Calculated properties

crystal  space group  functional  volume per atom [Å^3/atom]
Au2AgSn  I-4m2  MACE-MPA-0 (machine-learned potential)  19.6
Hf2SbS  R3m  r²SCAN  20.1